A neutral N vacancy (next to 4 Mo and 1 Ta) in tantalum molybdenum nitride (Ta2MoN3) (Pmc2_1, orthorhombic) (vs. pure elements, 24 atoms/cell) was studied in OFR2 (remark: doubtful: it includes the strain energy of another functional's geometry), where its E_form equals 0.9 eV.
Within DFT (PBEsol), a neutral Sc-on-Fe antisite in ScMnFe4 intermetallic (F-43m, cubic) (vs. pure elements, 24 atoms/cell) is found to have an E_form of 1.2 eV.
A neutral Zr vacancy in zirconium titanium nickel silicide (ZrTi2NiSi4) (Pm, monoclinic) (vs. pure elements, 32 atoms/cell) was studied in DFT (r2SCAN), where its E_form equals 3.2 eV.
Within optB88-vdW, a neutral Tl vacancy in thallium copper hafnium selenide (TlCuHfSe3) (Cmcm, orthorhombic) (vs. pure elements, 36 atoms/cell) (remark: doubtful: it includes the strain energy of another functional's geometry) is found to have an E_form of 1.2 eV.